DFT results

- Pb5HgS6 in C2/m: r2SCAN meta-GGA conduction-band effective mass 0.22 m0
- ScCo2C in P6222, +2.4% uniaxial strain along [1-100]: r2SCAN meta-GGA density of states within about 0.4 eV of the Fermi energy 0.829 states/eV per atom, strain-induced change in total energy 4.437 meV atom⁻¹, uniaxial tensile stress (negative in compression) 5.106 GPa
- GeNH6F in R3m: TASK (remark: doubtful) orientationally averaged effective hole mass (harmonic average) 6.536 m0
- ordered Sc0.6Ga0.4N in I-4m2, under biaxial strain of -1.2% in the (001) plane: r2SCAN meta-GGA out-of-plane strain ε_⊥ for the (001) orientation 1.449 %